DFT results

[MACE-MPA-0 (machine-learned potential)] orthorhombic SnInAgAu (Pmm2), superlattice with a 1 + 1 repeat (remark: doubtful: it relaxed to a cell whose proportions differ from the given one's by over 8%): GH = 10.01 GPa, polycrystalline Young's modulus (Hill) = 27.97 GPa, highest phonon frequency at q = 0 for the cell used in the calculation = 160.5 cm⁻¹
[PET-OMat-S (machine-learned potential)] trigonal Mo2WNbC2Si2 (P3m1), superlattice with a 1 + 1 repeat: GH = 115.3 GPa, polycrystalline Young's modulus (Hill) = 297.7 GPa, elastic stiffness coefficient c11 = 334.7 GPa, elastic stiffness coefficient c12 = 177.8 GPa, elastic stiffness coefficient c13 = 170.9 GPa, elastic stiffness coefficient c33 = 436.4 GPa
[GFN1-xTB (tight binding)] rhombohedral Al2PAs (R3m): GH = 33.58 GPa, polycrystalline Young's modulus (Hill) = 86.63 GPa, elastic stiffness coefficient c11 = 121.9 GPa, elastic stiffness coefficient c12 = 47.33 GPa, elastic stiffness coefficient c13 = 38.14 GPa, elastic stiffness coefficient c33 = 127.7 GPa
[PET-OMat-S (machine-learned potential)] orthorhombic Cs2IBr (Pmmm), superlattice with a 3 + 3 repeat: GH = 5.70 GPa, polycrystalline Young's modulus (Hill) = 14.51 GPa, Voigt-Reuss-Hill Poisson ratio ν_VRH = 0.272, vL (polycrystal) = 2.087 km s⁻¹, polycrystalline transverse sound velocity = 1.167 km s⁻¹, θD^el = 107.3 K
[PET-OMat-S (machine-learned potential)] tetragonal Ga2InAlSb4 (P-4m2), superlattice with a 1 + 1 repeat: GH = 24.08 GPa, polycrystalline Young's modulus (Hill) = 60.62 GPa, elastic stiffness coefficient c11 = 76.75 GPa, elastic stiffness coefficient c12 = 16.36 GPa, elastic stiffness coefficient c13 = 31.50 GPa, elastic stiffness coefficient c33 = 64.44 GPa
[PET-MAD-S 1.6 (machine-learned potential)] trigonal InGaSbBi (P3m1), superlattice with a 3 + 3 repeat: GH = 22.52 GPa, polycrystalline Young's modulus (Hill) = 57.01 GPa
[PET-OMat-S (machine-learned potential)] HfTiTa2Nb2C6 (P3m1), 1 + 1 superlattice: GH = 178.8 GPa, polycrystalline Young's modulus (Hill) = 440.8 GPa, elastic stiffness coefficient c11 = 506.0 GPa, elastic stiffness coefficient c12 = 149.2 GPa, elastic stiffness coefficient c13 = 172.1 GPa, elastic stiffness coefficient c33 = 473.1 GPa
[PET-MAD-S 1.6 (machine-learned potential)] trigonal InGaPBi (P3m1): GH = 17.13 GPa, polycrystalline Young's modulus (Hill) = 45.60 GPa, elastic stiffness coefficient c11 = 59.89 GPa, elastic stiffness coefficient c12 = 32.64 GPa, elastic stiffness coefficient c13 = 33.54 GPa, elastic stiffness coefficient c33 = 93.20 GPa